DFT results

Q: What does a dielectric-dependent hybrid with spin–orbit coupling give for the junction between β-AlGa0.75In0.25O3 and β-Ga2O3, coherently strained to (010)-oriented β-Ga2O3 (remark: this method failed a lab check: barrier for holes)?
A: The ΔEv (β-AlGa0.75In0.25O3 relative to β-Ga2O3) is -0.0690 eV.